| crystal | case | theory | remark | ground-state Bader charge of Ru [e] | atoms-in-molecules (AIM) charge on Ru with the core vacancy present and its charge counted [e] |
|---|---|---|---|---|---|
| pristine Ru(0001) | surface Ru atom (bonded to 9 Ru, and to Cl and Hf of the adsorbate; level with the adsorbate-free surface's top heavy atom) beside intact adsorbed HfCp2Cl2, θ = 0.99 nm⁻² | r2SCAN on r2SCAN+rVV10 geometries | partly dissociated, with a bond stretched by over 18% | 0.04 | -0.23 |